tetragonal ZrGa(001) slab [#141] by DFT (r2SCAN) => adsorption energy of CO by r2SCAN -1.90 eV
orthorhombic Ba2Au3Sn [#25] by r²SCAN+rVV10 => net magnetic moment 0.0 μB/atom
monoclinic AlNbO4 [C2/m] by an optimally tuned hybrid (PBE-based) => tuned share of exact exchange at short range 25.6 %, spread of the Wannier function that it's tuned on 1.05 Å²
rhombohedral PrAgAl2 [#166] by DFT (r2SCAN) => volume 21 Å³/atom
monoclinic Ag3SnTe3(001) slab [#14] by r²SCAN+rVV10 => surface energy 0.2 J/m2
monoclinic SmHfF7 [#14] by DFT (r2SCAN) => bulk modulus 48 GPa
Sc4CuS2 [Cmcm], neutral Cu vacancy by DFT (r2SCAN) => change of the net moment by a vacancy 0.00 μB
orthorhombic Ca2InN [#63], V_N⁰ center, N-rich conditions by DFT (r2SCAN) => formation energy 1.7 eV